Simulation summary

formula, space group, system, method, remark, result
alpha-quartz SiO2, P3221, "Zr on Si's site next to interstitial O, charge 0, atom: O with 1 O at 1.52 Å and 1 Zr at 2.04 Å, part of the defect", HSE06 ΔSCF on r2SCAN geometries, such values missed their lab check, "EB(O 1s) − EB(O 1s, perfect crystal) 0.51 eV"
amorphous InGaZnO4 (cooled at 3 K/ps), -, "O atom (neighbours Ga at 1.89 Å (which has 5 O), In at 2.17 Å (6 O), In at 2.24 Å (6 O), In at 2.36 Å (6 O)), defect-free, quenched sample 4", HSE06 ΔSCF on r2SCAN geometries, not checked against measurements; a learned potential made the glass, "EB(O 1s) − ⟨EB(O 1s, defect-free film)⟩ 0.06 eV"
amorphous HfO2 between TiN(001) electrodes with 5.2 more O per nm², -, O atom (bonded to 2 Ti at 1.85 to 2.08 Å and 1 Hf at 2.06 Å; 2.4 Å from the defect's centre; 1.5 Å outside the electrode's outer plane) at interstitial F (2.5 Å into the amorphous HfO2 from the electrode's outer plane) in a stack, LAK ΔSCF on r2SCAN geometries, "atoms' shifts narrowly missed their lab check; one small model of the interface; the stack has a lower, rebuilt form; includes a wider rearrangement of the stack; atoms move off their sites; the shift's zero is unsure by a few tenths of an eV", O 1s CLS vs. the mean BE 3–5.5 Å from the metal in defect-free a-HfO2 -0.75 eV
amorphous HfO2 on amorphous Al2O3, -, O atom (bonded to 4 Hf at 2.09 to 2.62 Å; 1.1 Å into the amorphous HfO2 from the interface) in a stack, PBEsol ΔSCF on HSE06 geometries, atoms' shifts narrowly missed their lab check; one small model of the interface, "O 1s BE shift (reference: mean peak position inside the amorphous HfO2 film) 0.63 eV; O 1s BE shift due to initial-state effects, relative to the average BE inside the a-HfO2 layer 0.54 eV; final-state part of the O 1s CLS (vs. a-HfO2 interior mean) 0.09 eV"